Calculated properties

Compound, System, Functional, Remark, Result
"CoSi2(111) without adsorbates, its outer trilayer consisting of one Co plane between two Si planes", "C atom (bonded to 3 F, and to Si of the surface) of intact adsorbed CF3, coverage 0.91 per nm²", r2SCAN on r2SCAN+rVV10 geometries, "at best metastable, as a reacted form is lower", "ground-state partial charge on C from Bader analysis 1.30 e; Q_Bader of C (final state, incl. core-hole charge) 0.71 e; increase in the adsorbate's Bader electron population with the core hole (an overestimate of the charge transfer) 0.42"
"AlN (wurtzite), In content 8.33% of cation sites", "(0001) film at -3% biaxial strain, one quasi-random Al44In4N48 cell", r²SCAN, not checked against measurements, longitudinal acoustic velocity along c (open circuit) 10.91 km s⁻¹
CH3NCCH2 adsorbed on Al/Ni-terminated NiAl(110), -, detailed balance with unit sticking on optB88-vdW//rev-vdW-DF2, the same calculation in rev-vdW-DF2 missed its lab check on binding energies, log₁₀ of the desorption rate coefficient in s⁻¹ at 200 °C -0.6; log₁₀ of the desorption rate coefficient in s⁻¹ at 300 °C 2.7; log₁₀ of the desorption rate coefficient in s⁻¹ at 400 °C 5.1
Pd on Pt's site beside a vacancy of Se in free-standing monolayer 1T-PtSe2, -, HSE06, such values missed their lab check, transition level ε(+1/0) measured from the VBM 0.31 eV; transition level ε(+1/0) measured down from the CBM 1.67 eV; defect level ε(+1/0) with respect to the vacuum level -5.82 eV; transition level ε(0/-1) measured from the VBM 1.39 eV; transition level ε(0/-1) measured down from the CBM 0.59 eV; defect level ε(0/-1) with respect to the vacuum level -4.75 eV